{"formula": "Si_Ru substitutional defect at the coincidence interface between RuAl(110) and O-terminated SiO2(0001) (α-quartz)", "case": "one solute atom per 1.26 nm², with SiO2 strained 1.1% and -1% to fit a 10:6 surface-cell match at 0° rotation", "xc": "r2SCAN", "remark": "not checked against measurements; an idealized interface, with no sites tried inside the SiO2; the partner has distorted; may not be fully relaxed; the host has moments that may be an artifact; the interface was relaxed in a higher electronic state", "energy change on moving the solute from a substitutional site in bulk RuAl to the most stable segregation site [eV]": -2.93}
{"formula": "molybdenum atom replacing ruthenium at the Σ3 [1-10](111) symmetric tilt grain boundary in RuAl of CsCl type", "case": "solute swapped for a Ru atom 2.6 Å from the plane of the boundary, one per 0.62 nm² of boundary area", "xc": "r2SCAN", "remark": "not checked against measurements", "segregation energy E_seg (zero: solute substituting in bulk RuAl, negative: bound) [eV]": -0.63}